## rhombohedral ZnMg$_{4}$S$_{3}$Se$_{2}$ (R3m)
PET-OMAD-S (machine-learned potential) results
G$_{H}$: 17.43 GPa
E$_{VRH}$: 47.25 GPa
elastic modulus C$_{11}$: 84.34 GPa
elastic modulus C$_{12}$: 42.76 GPa
elastic modulus C$_{13}$: 36.71 GPa
elastic modulus C$_{33}$: 89.80 GPa

## Ga2Al2As3Sb (Fmm2)
MACE-MPA-0 (machine-learned potential) results
G$_{H}$: 29.90 GPa
E$_{VRH}$: 77.34 GPa
VRH Poisson's ratio: 0.294
empirical-model Hv: 4.514 GPa
polycrystalline longitudinal sound velocity: 4.770 km s⁻¹
transverse sound velocity v$_{t}$ of the polycrystalline aggregate: 2.579 km s⁻¹

## tetragonal intermetallic BaEu$_{4}$Li (P4/mmm)
SevenNet-l3i5 (machine-learned potential) results
G$_{H}$: 5.66 GPa
E$_{VRH}$: 14.12 GPa
elastic modulus C$_{11}$: 18.07 GPa
elastic modulus C$_{12}$: 2.15 GPa
elastic modulus C$_{13}$: 7.60 GPa
elastic modulus C$_{33}$: 13.30 GPa

## cubic BaSi$_{2}$ (barium silicide) (P4$_{3}$32)
PET-OMAD-S (machine-learned potential) results
G$_{H}$: 33.25 GPa
E$_{VRH}$: 81.97 GPa
elastic modulus C$_{11}$: 86.69 GPa
elastic modulus C$_{12}$: 33.34 GPa
elastic modulus C$_{44}$: 38.52 GPa
VRH Poisson's ratio: 0.233

## tetragonal Bi$_{2}$In$_{4}$SbSe (I$\bar{4}$2m)
SevenNet-0 (machine-learned potential) results
G$_{H}$: 8.19 GPa
E$_{VRH}$: 22.67 GPa
elastic modulus C$_{11}$: 41.29 GPa
elastic modulus C$_{12}$: 27.10 GPa
elastic modulus C$_{13}$: 28.47 GPa
elastic modulus C$_{33}$: 43.58 GPa

## trigonal InPbCrF$_{6}$ (indium lead chromium fluoride) (P3)
rVV10 results
G$_{H}$: 12.89 GPa
E$_{VRH}$: 32.34 GPa
elastic modulus C$_{11}$: 56.97 GPa
elastic modulus C$_{12}$: 29.33 GPa
elastic modulus C$_{13}$: 10.59 GPa
elastic modulus C$_{33}$: 19.91 GPa

## tetragonal intermetallic Mo$_{8}$Pd (I4/mmm)
EAM (force field) results
G$_{H}$: 112.4 GPa
E$_{VRH}$: 291.5 GPa
elastic modulus C$_{11}$: 391.1 GPa
elastic modulus C$_{12}$: 164.7 GPa
elastic modulus C$_{13}$: 159.0 GPa
elastic modulus C$_{33}$: 408.1 GPa

## tetragonal Ge$_{4}$SSe$_{2}$Te (P4/mmm)
DFT (PBEsol) results
G$_{H}$: 34.14 GPa
E$_{VRH}$: 86.89 GPa
elastic modulus C$_{11}$: 117.4 GPa
elastic modulus C$_{12}$: 63.97 GPa
elastic modulus C$_{13}$: 6.60 GPa
elastic modulus C$_{33}$: 183.6 GPa

## rhombohedral V$_{2}$InN (vanadium indium nitride) (R$\bar{3}$m)
MACE-MPA-0 (machine-learned potential) results
G$_{H}$: 52.87 GPa
E$_{VRH}$: 138.8 GPa
elastic modulus C$_{11}$: 193.8 GPa
elastic modulus C$_{12}$: 67.35 GPa
elastic modulus C$_{13}$: 86.20 GPa
elastic modulus C$_{33}$: 258.9 GPa

## monoclinic Be$_{2}$PbSnSeTe$_{3}$ (Pm)
SevenNet-l3i5 (machine-learned potential) results
G$_{H}$: 10.93 GPa
E$_{VRH}$: 29.45 GPa
VRH Poisson's ratio: 0.347
polycrystalline longitudinal sound velocity: 2.814 km s⁻¹
transverse sound velocity v$_{t}$ of the polycrystalline aggregate: 1.363 km s⁻¹
Debye temperature from elastic constants: 149.4 K

## orthorhombic Al$_{3}$ScAsS$_{3}$ (Immm)
PET-OMAD-S (machine-learned potential) results
G$_{H}$: 20.58 GPa
E$_{VRH}$: 56.18 GPa
highest Gamma-point phonon wavenumber of the calculated cell: 299.2 cm-1
VRH Poisson's ratio: 0.365
polycrystalline longitudinal sound velocity: 5.269 km s⁻¹
transverse sound velocity v$_{t}$ of the polycrystalline aggregate: 2.430 km s⁻¹

## TaNbMo8 (P-1)
PET-MAD-S 1.6 (machine-learned potential) results
G$_{H}$: 92.87 GPa
E$_{VRH}$: 237.2 GPa
highest Gamma-point phonon wavenumber of the calculated cell: 226.3 cm-1
mixing energy relative to TaMo$_{4}$ and NbMo$_{4}$ in the I4/m structure: -1.041 meV per atom
VRH Poisson's ratio: 0.277
polycrystalline longitudinal sound velocity: 5.305 km s⁻¹

## Ca2WO5 (C2)
PET-OMAD-S (machine-learned potential) results
G$_{H}$: 29.94 GPa
E$_{VRH}$: 80.58 GPa
VRH Poisson's ratio: 0.346
polycrystalline longitudinal sound velocity: 5.133 km s⁻¹
transverse sound velocity v$_{t}$ of the polycrystalline aggregate: 2.491 km s⁻¹
Debye temperature from elastic constants: 339.4 K

## hexagonal RbTlS$_{2}$ (rubidium thallium sulfide) (P$\bar{6}$m2)
PET-OMat-S (machine-learned potential) results
G$_{H}$: 5.71 GPa
E$_{VRH}$: 15.32 GPa
elastic modulus C$_{11}$: 30.93 GPa
elastic modulus C$_{12}$: 25.37 GPa
elastic modulus C$_{13}$: 5.45 GPa
elastic modulus C$_{33}$: 21.47 GPa

## monoclinic Hg$_{2}$CdMgSeTe$_{3}$ (Cm)
DFT (PBEsol) results
G$_{H}$: 12.60 GPa
E$_{VRH}$: 34.31 GPa
highest Gamma-point phonon wavenumber of the calculated cell: 266.3 cm-1
mixing energy relative to MgCd$_{3}$SeTe$_{3}$ and MgHg$_{3}$SeTe$_{3}$ in the Cm structure: -2.467 meV per atom
VRH Poisson's ratio: 0.361
polycrystalline longitudinal sound velocity: 3.019 km s⁻¹

## tetragonal CsRbOsO$_{4}$ (cesium rubidium osmium oxide) (I$\bar{4}$)
DFT (PBEsol) results
G$_{H}$: 3.33 GPa
E$_{VRH}$: 9.33 GPa
elastic modulus C$_{11}$: 26.34 GPa
elastic modulus C$_{12}$: 12.22 GPa
elastic modulus C$_{13}$: 11.16 GPa

## beta-TeO$_{3}$, at a pressure of 2 GPa
DFT (r2SCAN) results
G$_{H}$: 120.0 GPa
E$_{VRH}$: 272.0 GPa
elastic modulus C$_{11}$: 245.2 GPa
elastic modulus C$_{12}$: -13.44 GPa
elastic modulus C$_{13}$: 102.5 GPa
elastic modulus C$_{33}$: 317.2 GPa

## monoclinic RbTlIn$_{2}$Cl$_{4}$ (rubidium thallium indium chloride) (P2/m)
DFT (PBEsol) results
G$_{H}$: 6.91 GPa
E$_{VRH}$: 18.73 GPa
VRH Poisson's ratio: 0.355
polycrystalline longitudinal sound velocity: 2.684 km s⁻¹
transverse sound velocity v$_{t}$ of the polycrystalline aggregate: 1.272 km s⁻¹

## monoclinic PbSn$_{3}$S$_{2}$Se$_{2}$ (C2/m)
DFT (PBEsol) results
G$_{H}$: 31.93 GPa
E$_{VRH}$: 80.84 GPa
highest Gamma-point phonon wavenumber of the calculated cell: 201.8 cm-1
mixing energy relative to Pb$_{2}$SSe and Sn$_{2}$SSe in the C2/m structure: 2.069 meV per atom
VRH Poisson's ratio: 0.266
polycrystalline longitudinal sound velocity: 3.956 km s⁻¹

## orthorhombic Ta$_{2}$NbGe$_{6}$ (tantalum niobium germanide) (C222)
SevenNet-l3i5 (machine-learned potential) results
G$_{H}$: 73.72 GPa
E$_{VRH}$: 188.9 GPa
VRH Poisson's ratio: 0.281
polycrystalline longitudinal sound velocity: 4.927 km s⁻¹
transverse sound velocity v$_{t}$ of the polycrystalline aggregate: 2.718 km s⁻¹
Debye temperature from elastic constants: 354.4 K

## rhombohedral intermetallic Hf$_{3}$Ta$_{3}$Sn$_{2}$ (R32)
PET-OMat-S (machine-learned potential) results
G$_{H}$: 31.18 GPa
E$_{VRH}$: 85.98 GPa
highest Gamma-point phonon wavenumber of the calculated cell: 200.9 cm-1
mixing energy relative to Hf$_{3}$Sn and Ta$_{3}$Sn in the Pm$\bar{3}$n structure: 29.14 meV per atom
VRH Poisson's ratio: 0.379
polycrystalline longitudinal sound velocity: 3.446 km s⁻¹

## tetragonal AgAlSnS$_{4}$ (silver aluminum tin sulfide) (I$\bar{4}$)
MACE-MPA-0 (machine-learned potential) results
G$_{H}$: 14.74 GPa
E$_{VRH}$: 38.08 GPa
elastic modulus C$_{11}$: 41.62 GPa
elastic modulus C$_{12}$: 19.77 GPa
elastic modulus C$_{13}$: 27.88 GPa
elastic modulus C$_{33}$: 42.43 GPa

## tetragonal TlKH$_{2}$F$_{4}$ (I422)
PET-MAD-S 1.6 (machine-learned potential) results
G$_{H}$: 10.41 GPa
E$_{VRH}$: 28.17 GPa
elastic modulus C$_{11}$: 45.05 GPa
elastic modulus C$_{12}$: 25.90 GPa
elastic modulus C$_{13}$: 23.90 GPa
elastic modulus C$_{33}$: 50.89 GPa

## tetragonal CaLa$_{2}$InS (calcium lanthanum indium sulfide) (P4/mmm)
SevenNet-0 (machine-learned potential) results
G$_{H}$: 18.75 GPa
E$_{VRH}$: 50.55 GPa
elastic modulus C$_{11}$: 118.8 GPa
elastic modulus C$_{12}$: 26.69 GPa
elastic modulus C$_{13}$: 27.56 GPa
elastic modulus C$_{33}$: 99.32 GPa